With r²SCAN + spin-orbit coupling, we obtain for Li₂In in Cmcm (structure optimized with r2SCAN, axes chosen so that b > a > c) a v_F (Fermi-surface average) of 9.35 ×10⁵ m/s.
With LAK, we obtain for CsK2 in P63/mmc (r2SCAN structure) a v_F (Fermi-surface average) of 5.77 ×10⁵ m/s.
With r²SCAN + spin-orbit coupling, we obtain for B2 TiRu in Pm-3m (r2SCAN structure) a v_F (Fermi-surface average) of 7.45 ×10⁵ m/s.
With r²SCAN + spin-orbit coupling, we obtain for LiYCu₂P₂ in P-3m1 (DFT-r2SCAN optimised crystal structure) a v_F (Fermi-surface average) of 6.28 ×10⁵ m/s.
Calculations on Li₂PdAl in F-43m (DFT-r2SCAN optimised crystal structure) with DFT-PBEsol yield a v_F (Fermi-surface average) of 9.20 ×10⁵ m/s.
With DFT-HSE06, we obtain for ZrNiSb in Pnma (r2SCAN-optimized geometry with lattice parameters b < a < c) a v_F (Fermi-surface average) of 4.52 ×10⁵ m/s.
Calculations on NbVP in Pnma (r2SCAN-optimized geometry with lattice parameters b < a < c) with r²SCAN + spin-orbit coupling yield a v_F (Fermi-surface average) of 4.07 ×10⁵ m/s.
Calculations on Zr₃O in R32 (DFT-r2SCAN optimised crystal structure) with r²SCAN + spin-orbit coupling yield a v_F (Fermi-surface average) of 2.52 ×10⁵ m/s.
With DFT-HSE06, we obtain for Hf4NiP in P4/mcc (r2SCAN structure) a v_F (Fermi-surface average) of 3.94 ×10⁵ m/s.
With DFT-HSE06, we obtain for BaSn₃ in P6₃/mmc (DFT-r2SCAN optimised crystal structure) a v_F (Fermi-surface average) of 10.9 ×10⁵ m/s.
Calculations on ReCoB in Pnma (r2SCAN structure, axes b < a < c) with DFT-PBEsol yield a v_F (Fermi-surface average) of 2.33 ×10⁵ m/s.
Calculations on La₃Pt₄Zn₄ in Immm (r2SCAN-relaxed structure, a < b < c) with LAK yield a v_F (Fermi-surface average) of 4.92 ×10⁵ m/s.